Computed values

PET-MAD-S 1.6 (machine-learned potential) gives MgRuTe (F-43m) a minimum optical phonon frequency ω_min at the Γ point (imaginary modes negative) of 162.2 cm^-1. AM05 predicts that M'-LuTaO4 (P2/c) has a computed lowest direct band-gap energy E_dir of 4.400 eV. r2SCAN gives ordered AlAs0.5Sb0.5 (R3m) a cell volume per atom of 26.1 Å^3/atom. OFR2 predicts that CoCuAl2 (P4/mmm) has a magnetic moment of 0.16 μB per atom.